compound  case  method  remark  result
gas-phase ligand exchange Cu(dmap)2 + BCl3 → Cu(dmap)Cl + BCl2OCH(CH2N(CH3)2)(CH3)  dmap: 1-dimethylamino-2-propoxide  ωB97X-D3(BJ)  -  doublet TS entropy relative to isolated reactants (T = 298 K, p = 1 bar) -185.4 J/(mol K); ΔE$_{ZPE}$ (doublet TS minus separated reactants) 8.6 kJ mol⁻¹
gas-phase oxidative addition of H2S to PtCl2(CO) to form PtH(SH)Cl2(CO)  -  ωB97X-D3(BJ)  -  singlet TS entropy relative to isolated reactants (T = 298 K, p = 1 bar) -152.0 J/(mol K); ΔZPE‡ (singlet, relative to separated reactants) 3.5 kJ mol⁻¹
abstraction Nb(CH$_{3}$)$_{3}$Cl$_{2}$(g) + Cl(g) → Nb(CH$_{2}$)(CH$_{3}$)$_{2}$Cl$_{2}$(g) + HCl(g)  -  ωB97X-D3(BJ)  -  doublet TS entropy relative to isolated reactants (T = 298 K, p = 1 bar) -110.6 J/(mol K); ΔE$_{ZPE}$ (doublet TS minus separated reactants) -17.0 kJ mol⁻¹
gas-phase abstraction step Co(TMEDA)Cl$_{2}$ + O → Co(CH$_{3}$N(CH$_{2}$)CH$_{2}$CH$_{2}$N(CH$_{3}$)CH$_{3}$)Cl$_{2}$ + OH  tmeda: tetramethylethylenediamine  ωB97X-D3(BJ)  spin-contaminated  doublet TS entropy relative to isolated reactants (T = 298 K, p = 1 bar) -166.8 J/(mol K); ΔE$_{ZPE}$ (doublet TS minus separated reactants) -6.4 kJ mol⁻¹
abstraction Sn(CH$_{3}$)$_{4}$(g) + O(g) → Sn(CH$_{2}$)(CH$_{3}$)$_{3}$(g) + OH(g)  -  ωB97X-D3(BJ)  -  ΔS‡ for the triplet channel referenced to the isolated reactants (T = 298 K, p = 1 bar) -100.1 J/(mol K); ΔZPVE from separated reactants to the transition state on the triplet PES -15.7 kJ mol⁻¹
the gas-phase protolysis MoOCl4 + CH3C(O)OH → MoO(CH3C(O)O)Cl3 + HCl  -  ωB97X-D3(BJ)  -  singlet TS entropy relative to isolated reactants (T = 298 K, p = 1 bar) -163.9 J/(mol K); ΔZPE‡ (singlet, relative to separated reactants) -7.9 kJ mol⁻¹
vapor-phase conversion of SiF$_{3}$CH$_{2}$CH$_{3}$ and Zn(C$_{2}$H$_{5}$)$_{2}$ into SiF$_{2}$(CH$_{2}$CH$_{3}$)$_{2}$ and Zn(C$_{2}$H$_{5}$)F by exchange of ligands  -  ωB97X-D3(BJ)  -  singlet TS entropy relative to isolated reactants (T = 298 K, p = 1 bar) -191.1 J/(mol K); ΔZPE‡ (singlet, relative to separated reactants) 2.8 kJ mol⁻¹
vapor-phase conversion of ZrF$_{4}$ and SiH(CH$_{3}$)$_{3}$ into ZrHF$_{3}$ and SiF(CH$_{3}$)$_{3}$ by exchange of ligands  -  ωB97X-D3(BJ)  -  singlet TS entropy relative to isolated reactants (T = 298 K, p = 1 bar) -157.9 J/(mol K); ΔZPE‡ (singlet, relative to separated reactants) 3.8 kJ mol⁻¹
gas-phase protolysis MnCp2 + HBr → MnCpBr + CpH  -  ωB97X-D3(BJ)  a ground state's spin is unsure  activation entropy at 298 K and 1 bar (from separated reactants, sextet path) -142.1 J/(mol K); zero-point contribution to the activation enthalpy (from separated reactants, sextet path) 2.4 kJ/mol
the gas-phase ligand exchange ReF6 + Zn(C2H5)2 → Re(C2H5)F5 + Zn(C2H5)F  -  ωB97X-D3(BJ)  -  doublet TS entropy relative to isolated reactants (T = 298 K, p = 1 bar) -183.8 J/(mol K); ΔE$_{ZPE}$ (doublet TS minus separated reactants) 7.2 kJ mol⁻¹
the gas-phase protolysis WH2Cp2 + H2O2 → WH(OOH)Cp2 + H2  -  ωB97X-D3(BJ)  -  singlet TS entropy relative to isolated reactants (T = 298 K, p = 1 bar) -146.6 J/(mol K); ΔZPE‡ (singlet, relative to separated reactants) -12.6 kJ mol⁻¹
gas-phase reaction MoH2Cp2 + SiF(OSiH3)3 → MoH2CpF + Si(OSiH3)3(cyclo[CHCHCHCHCH])  second reactant: a molecular model of a fluoride; surface modeled: silica  ωB97X-D3(BJ)  -  singlet TS entropy relative to isolated reactants (T = 298 K, p = 1 bar) -228.4 J/(mol K); ΔZPE‡ (singlet, relative to separated reactants) 5.4 kJ mol⁻¹
gas-phase protolysis Ni(CH2CHCH2)Cp + H2O2 → Ni(OOH)Cp + CH3CHCH2  -  ωB97X-D3(BJ)  -  singlet TS entropy relative to isolated reactants (T = 298 K, p = 1 bar) -162.1 J/(mol K); ΔZPE‡ (singlet, relative to separated reactants) -7.8 kJ mol⁻¹
vapor-phase conversion of Ga(C$_{2}$H$_{5}$)$_{3}$ and SiCl(CH$_{3}$)$_{3}$ into Ga(C$_{2}$H$_{5}$)$_{2}$Cl and Si(CH$_{2}$CH$_{3}$)(CH$_{3}$)$_{3}$ by exchange of ligands  -  ωB97X-D3(BJ)  -  singlet TS entropy relative to isolated reactants (T = 298 K, p = 1 bar) -205.1 J/(mol K); ΔZPE‡ (singlet, relative to separated reactants) 7.1 kJ mol⁻¹
gas-phase proton-transfer reaction SiHCl(CH$_{3}$)$_{2}$ + HCl → SiHCl$_{2}$CH$_{3}$ + CH$_{4}$  -  ωB97X-D3(BJ)  -  singlet TS entropy relative to isolated reactants (T = 298 K, p = 1 bar) -146.3 J/(mol K); ΔZPE‡ (singlet, relative to separated reactants) 5.8 kJ mol⁻¹
protonolysis reaction RhF$_{6}$ + (CH$_{3}$)$_{3}$CNH$_{2}$ → Rh((CH$_{3}$)$_{3}$CNH)F$_{5}$ + HF in the gas phase  -  ωB97X-D3(BJ)  -  ΔS‡ at 298 K and 1 bar, quartet path, relative to separated reactants -134.5 J/(mol K); zero-point part of the activation enthalpy, quartet route, from infinitely separated reactants -7.0 kJ mol⁻¹